First-principles data

rev-vdW-DF2 gives the WSe2 (bottom)/H-WSTe (top) bilayer with AbA CaC stacking and S-W-Te planes in ascending order (stacking listed bottom to top, anions in uppercase, layers strained to a common in-plane lattice constant) (remark: not checked against measurements) a VBM energy with the top-side vacuum level set to zero of -3.803 eV and a CBM vs. vacuum (top surface) of -3.268 eV.
r2SCAN+rVV10 predicts that a MoSSe/MoSe2 heterobilayer with AbA CaC stacking (MoSSe on top, Se-Mo-S from bottom to top) (stacking listed bottom to top, anions in uppercase, layers strained to a common in-plane lattice constant) (remark: not checked against measurements) has an energy of the valence band top at the Gamma point measured from the vacuum level above of -6.021 eV, a layer-projected weight of the valence band maximum (VBM) on layer 1 from the bottom of 23 %, a layer-projected weight of the valence band maximum (VBM) on layer 2 from the bottom of 77 %, a conduction band minimum at K relative to the top vacuum level of -4.720 eV, a contribution of layer 1 from the bottom to the conduction band minimum of 0.00 % and a contribution of layer 2 from the bottom to the conduction band minimum of 100 %.
optB86b-vdW predicts that a 4-layer stack of H-MoTe2 in AbA BcB CaC AcA stacking (site order: bottom to top, uppercase = anion) (remark: not checked against measurements) has a VBM energy with the top-side vacuum level set to zero of -4.976 eV and a CBM vs. vacuum (top surface) of -4.145 eV.
rev-vdW-DF2 with spin-orbit coupling gives the SnSe2/In2S3 heterobilayer with polar α-In2Se3-type In2S3 (1×1 SnSe2 on the octahedral side of a 1×1 polar layer, the latter strained to match with its dipole pointing away from the interface) (remark: not checked against measurements) an energy of the valence band top at the Gamma point measured from the vacuum level above of -6.101 eV, a layer-projected weight of the valence band maximum (VBM) on layer 1 from the bottom of 0.00 %, a layer-projected weight of the valence band maximum (VBM) on layer 2 from the bottom of 100 %, a CBM energy at the Γ point referenced to the top-surface vacuum level of -5.845 eV, a contribution of layer 1 from the bottom to the conduction band minimum of 91 % and a contribution of layer 2 from the bottom to the conduction band minimum of 9 %.
r2SCAN+rVV10 predicts that a heterobilayer with PtS2 on top of polar CuInP2S6 ((√3×√3)R30° on (1×1), polar layer strained to fit, with PtS2 on its Cu-free face and its dipole pointing away from that face) (remark: not checked against measurements) has a valence band maximum relative to the vacuum above (at 0.53 of the way from Γ to M in the supercell's folded zone) of -6.562 eV, a layer-projected weight of the valence band maximum (VBM) on layer 1 from the bottom of 12 %, a layer-projected weight of the valence band maximum (VBM) on layer 2 from the bottom of 88 %, an EC(supercell Γ) − E_vac(top) of -4.628 eV, a contribution of layer 1 from the bottom to the conduction band minimum of 99 % and a contribution of layer 2 from the bottom to the conduction band minimum of 1 %.
HSE06 on r2SCAN+rVV10 geometries gives a 4-layer stack of WSe2 in AbA BcB CbC BaB stacking (sites lettered from the bottom, anions in capitals) (remark: not checked against measurements) an energy of the valence band top at the Gamma point measured from the vacuum level above of -5.306 eV, a layer-projected weight of the valence band maximum (VBM) on layer 1 from the bottom of 7 %, a layer-projected weight of the valence band maximum (VBM) on layer 2 from the bottom of 36 %, a layer-projected weight of the valence band maximum (VBM) on layer 3 from the bottom of 43 %, a layer-projected weight of the valence band maximum (VBM) on layer 4 from the bottom of 14 % and a CBM at 0.53 of Γ→K vs. vacuum (top surface) of -3.636 eV.
rev-vdW-DF2 with spin-orbit coupling gives a parallel bilayer of PtS2 on HfS2 in AbC AbC stacking (sites lettered from the bottom, anions in capitals, strained to a common lattice) (remark: not checked against measurements) a VBM energy at 0.27 of the way from Γ to K, with the vacuum level above the slab set to zero of -6.292 eV, a layer-projected weight of the valence band maximum (VBM) on layer 1 from the bottom of 19 %, a layer-projected weight of the valence band maximum (VBM) on layer 2 from the bottom of 81 %, a M-point conduction-band minimum (CBM) measured from the upper-surface vacuum level of -5.523 eV, a contribution of layer 1 from the bottom to the conduction band minimum of 99 % and a contribution of layer 2 from the bottom to the conduction band minimum of 1 %.
LDA gives bilayer PtSe2 (parallel, AbC BcA stacking) (site order: bottom to top, uppercase = anion) (remark: not checked against measurements) a VBM energy with the top-side vacuum level set to zero of -5.346 eV and a CBM vs. vacuum (top surface) of -4.746 eV.
r2SCAN+rVV10 gives a bilayer of WSSe (S-W-Se from the bottom) on MoSSe (Se-Mo-S from the bottom) in AbA CbC stacking (stacking listed bottom to top, anions in uppercase, layers strained to a common in-plane lattice constant) (remark: not checked against measurements) an energy of the valence band top at the Gamma point measured from the vacuum level above of -4.822 eV, a layer-projected weight of the valence band maximum (VBM) on layer 1 from the bottom of 44 %, a layer-projected weight of the valence band maximum (VBM) on layer 2 from the bottom of 56 %, a conduction band minimum at K relative to the top vacuum level of -3.826 eV, a contribution of layer 1 from the bottom to the conduction band minimum of 100 % and a contribution of layer 2 from the bottom to the conduction band minimum of 0.00 %.
r2SCAN+rVV10 gives a Bi2Se3 monolayer on a polar single-layer α-In2Se3 substrate (1×1 Bi2Se3 on the octahedral side of a 1×1 polar layer, the latter strained to match with its dipole pointing away from the interface) (remark: not checked against measurements) a VBM energy at 0.19 of the way from Γ to K, with the vacuum level above the slab set to zero of -6.177 eV, a layer-projected weight of the valence band maximum (VBM) on layer 1 from the bottom of 18 %, a layer-projected weight of the valence band maximum (VBM) on layer 2 from the bottom of 82 %, a CBM energy at the Γ point referenced to the top-surface vacuum level of -5.533 eV, a contribution of layer 1 from the bottom to the conduction band minimum of 89 % and a contribution of layer 2 from the bottom to the conduction band minimum of 11 %.
HSE06 on r2SCAN+rVV10 geometries gives 4-layer MoS2 with AbA CaC BcB CbC stacking (site order: bottom to top, uppercase = anion) (remark: not checked against measurements) an energy of the valence band top at the Gamma point measured from the vacuum level above of -5.739 eV, a layer-projected weight of the valence band maximum (VBM) on layer 1 from the bottom of 18 %, a layer-projected weight of the valence band maximum (VBM) on layer 2 from the bottom of 48 %, a layer-projected weight of the valence band maximum (VBM) on layer 3 from the bottom of 29 %, a layer-projected weight of the valence band maximum (VBM) on layer 4 from the bottom of 5 % and a conduction band minimum at K relative to the top vacuum level of -4.214 eV.
rev-vdW-DF2 gives the AbA BcB CbC BcB polytype of 4-layer WS2 (site order: bottom to top, uppercase = anion) (remark: not checked against measurements) a VBM energy with the top-side vacuum level set to zero of -5.397 eV and a CBM vs. vacuum (top surface) of -4.286 eV.
optB86b-vdW gives an AbC BcA-stacked parallel SnS2-on-HfS2 heterobilayer (stacking listed bottom to top, anions in uppercase, layers strained to a common in-plane lattice constant) (remark: not checked against measurements) a VBM energy with the top-side vacuum level set to zero of -6.600 eV and a CBM vs. vacuum (top surface) of -5.470 eV.
HSE06 on r2SCAN+rVV10 geometries gives a WSSe/MoSe2 heterobilayer with AbA CaC stacking (WSSe on top, S-W-Se from bottom to top) (stacking listed bottom to top, anions in uppercase, layers strained to a common in-plane lattice constant) (remark: not checked against measurements) an energy of the valence band top at the Gamma point measured from the vacuum level above of -4.903 eV, a layer-projected weight of the valence band maximum (VBM) on layer 1 from the bottom of 53 %, a layer-projected weight of the valence band maximum (VBM) on layer 2 from the bottom of 47 %, a conduction band minimum at K relative to the top vacuum level of -3.443 eV, a contribution of layer 1 from the bottom to the conduction band minimum of 0.00 % and a contribution of layer 2 from the bottom to the conduction band minimum of 100 %.
rev-vdW-DF2 predicts that a 5-layer stack of BN in Ab Bc Ab Bc Cb stacking (site order: bottom to top, uppercase = anion) (remark: not checked against measurements) has a VBM energy with the top-side vacuum level set to zero of -5.899 eV and a CBM vs. vacuum (top surface) of -1.725 eV.
r²SCAN predicts that single-layer Ga2Se3 with an α-In2Se3-type structure (biaxial strain of +2%, optimized from a polar starting geometry, lower metal four-coordinate and upper metal six-coordinate) (remark: not checked against measurements; another form is lower than the polar one) has a VBM energy with the top-side vacuum level set to zero of -6.508 eV and a CBM vs. vacuum (top surface) of -5.233 eV.